At the B3LYP-D4/C-PCM level, the transition state in the aqueous cleavage of the Ge-H bond of Ge(GeH3)(SiH3)2-H (a cluster model of SiGe) by HF2⁻ (3 further explicit waters, etchant at 1 mol/L, direct path with no adduct; at this point: Ge-F forms, Ge-H breaks and H transfer) shows a Ge(central)–H(leaving) bond length of 1.939 angstrom, an absolute value of the imaginary frequency of 334 cm-1, a length of the partially formed Ge-F bond of 2.016 angstrom and a ∠(incoming group···central atom–leaving group) of 178 degrees.
At the ωB97X-D3(BJ) level, the gas-phase oxidative-addition TS for Rh(CH2CHCH2)(CO)2 + GeH4 → RhH(CH2CHCH2)(GeH3)(CO)2 (singlet path) shows a bond-breaking Ge···H distance of 1.71 angstrom, a Ge-H Mayer bond order (breaking bond) of 0.53, a r_Rh–Ge (forming bond) of 2.59 angstrom, a forming-bond Rh-Ge Mayer BO of 0.49, a r_Rh–H (forming bond) of 1.72 angstrom and a forming-bond Rh-H Mayer BO of 0.43.